Formula & Space group & Theory & Result \\
\hline
MgZnSeS & P3m1 & r2SCAN+rVV10 & ρ$_{calc}$ 3.69 g/cm3; energy above the convex hull of competing phases 39 meV/atom; energy of cohesion 3.54 eV per atom \\
MnNi6As & P4/mmm & r2SCAN meta-GGA & ρ$_{calc}$ 8.92 g/cm3; energy above the convex hull of competing phases 32 meV/atom; energy of cohesion 4.42 eV per atom; total density of states (TDOS) at E$_F$ 0.55 per eV per atom \\